At the ωB97X-D3(BJ) level, gaseous ZrCp(NMe2) (name: (cyclopentadienyl)(dimethylamido)zirconium) shows a ZPE correction of 4.499 eV.

At the r2SCAN ΔSCF on r2SCAN+rVV10 geometries level, a C atom (in C5H3F6O2; bonded to 2 C and O) of reacted hexafluoroacetylacetone (enol) (turned into C5H3F6O2 (with H from the slab, on Si)) on Si(100)-(2×1), with one H on each dimer atom (coverage 0.85 per nm²) (remark: its lab check passed, but had no case like this; other products may be lower) shows a C 1s BE (vs. E_vac of the adsorbate-free surface, one-point calibration to experiment) of 291.62 eV.

At the harmonic transition-state theory on RPBE//rev-vdW-DF2 level, the bond scission of adsorbed AlH(CH3)Br that gives AlHBr* and CH3* on the Al-terminated (110) surface of Al3Ti (remark: the saddle is mainly another motion than the bond's breaking) shows a log10(k_f/s⁻¹) at 200 °C of 6.5, a log10(k_f/s⁻¹) at 300 °C of 7.5, a log10(k_f/s⁻¹) at 400 °C of 8.2, a base-10 logarithm of the per-site reverse rate constant in s⁻¹ at 300 °C and unit coverages of 10.0 and a log10 of the fraction of gas-phase collisions with the surface that lead to reaction at 300 °C of -0.4.

According to r2SCAN+rVV10, AlCl3-adsorbed α-cristobalite SiO2 (101) surface, 4.9 single silanol groups/nm² (coverage 0.61 per nm², intact) (remark: this method missed its lab check) has an adsorption energy per half Al2Cl6 molecule consumed, free Al2Cl6 as reference of -1.00 eV.